Crystal	Symmetry	Theory	Formation energy [eV/atom]
Al7Nb4Ta2	No. 166	SevenNet-l3i5 (machine-learned potential)	-0.31